Compound; Symmetry; Theory; Result
Ru3Ir5; Cmmm; DFT-r2SCAN; "number of 4d electrons per ruthenium atom in filled states 7.2; band center ε_4d − E_F of occupied Ru states -3.27 eV; number of 5d electrons per iridium atom in filled states 7.8; band center ε_5d − E_F of occupied Ir states -3.94 eV"
MgGaAl; P-6m2; DFT-r2SCAN; "number of 4s electrons per gallium atom in filled states 1.3; band center ε_4s − E_F of occupied Ga states -6.22 eV; number of 4p electrons per gallium atom in filled states 2.6; band center ε_4p − E_F of occupied Ga states -3.60 eV; number of 3p electrons per aluminum atom in filled states 2.4; band center ε_3p − E_F of occupied Al states -3.75 eV"